HSE06 hybrid DFT run on Au2CdSiTe4 (space group I-4), on the lattice of Au2ZnSiTe4 finished: calculated band gap = 0.73 eV
HSE06 hybrid DFT run on BaAg2GeSi (space group Fmm2) finished: calculated band gap = 0.00 eV
DFT (PBEsol) run on Ti6Nb3Ni2Pd (space group Cmmm) (remark: doubtful: it relaxed to a cell whose proportions differ from the given one's by over 8%) finished: calculated band gap = 0.00 eV
r2SCAN meta-GGA run on CsPb2F5 (cesium lead fluoride) (space group I4/mmm), -0.8% uniaxial strain along [100] finished: calculated band gap = 4.17 eV
HSE06 hybrid DFT run on LaAgMo2O8 (silver lanthanum molybdate) (space group I-4), at 10 GPa finished: calculated band gap = 3.55 eV
r2SCAN meta-GGA run on La2LuScO6 (space group P21/c) finished: calculated band gap = 4.53 eV
vdW-DF-cx run on Ta6TeS3 (space group Amm2) finished: calculated band gap = 0.00 eV
HSE06 hybrid DFT run on SnSc4S7 (tin scandium sulfide) (space group P-3m1) finished: calculated band gap = 1.48 eV